## Tb2CoGe2 (C2/m)
r2SCAN results
main component V_zz of the EFG tensor at Co: 2.18 ×10²¹ V/m²
asymmetry parameter η of the Co EFG tensor: 0.73
absolute value of eQV_zz/h at the cobalt nucleus: 22.1 MHz
highest-frequency Co NQR line: 4.47 MHz

## Nb3TeICl6 (P3m1)
r2SCAN+rVV10 results
Pugh ratio (K/G): 1.73
longitudinal elastic wave velocity (v_l): 3.15 km s⁻¹
v_t: 1.80 km s⁻¹
average sound velocity: 2.00 km s⁻¹
Debye temperature: 201 K
theoretical minimum κ_L: 0.43 W/(m K)

## Li3Ra2TaN4 (C2/c)
r2SCAN results
average electron effective mass: 0.57 m_e

## Ta3NbSe2 (P4mm)
r2SCAN+rVV10 results
modulus of elasticity in shear: 51.4 GPa
E-modulus: 128 GPa
Poisson's ratio ν: 0.25
density ρ: 11.7 g/cc
bulk modulus: 65.4 GPa
elastic anisotropy (universal index): 2.7

## BiCdSe2Br (Pnma)
r2SCAN+rVV10 results
electron effective mass along b: 0.16 m_e
electron effective mass along the a axis: 0.38 m_e
electron effective mass along [001]: 2.3 m_e

## MgPt4In3 (I4/mmm)
r2SCAN results
Pt 5d orbital occupancy per atom: 9.2
Pt 5d-band center vs. E_F (occupied states): -3.52 eV
In 5s orbital occupancy per atom: 1.1
In 5s-band center vs. E_F (occupied states): -7.11 eV
In 5p orbital occupancy per atom: 2.3
In 5p-band center vs. E_F (occupied states): -4.54 eV

## ScNiGa (Pnma)
r2SCAN results
plasma frequency ω_p: 4.13 eV
Fermi-surface rms average of v_F: 4.18 ×10⁵ m/s
figure of merit ρ_0λ: 12.7 ×10⁻¹⁶ Ω m²
ω_p,min: 2.97 eV
highest plasma frequency ω_p in any direction: 4.87 eV
figure of merit ρλ along the optimal transport axis: 9.57 ×10⁻¹⁶ Ω m²

## LuHfH4 (P4/mmm)
r2SCAN results
interband ε_2 at 0.5 eV: 38
interband ε_2 at 0.75 eV: 24
interband ε_2 at 1 eV: 15
interband ε_2 at 1.25 eV: 14
interband ε_2 at 1.5 eV: 14
interband ε_2 at 2 eV: 11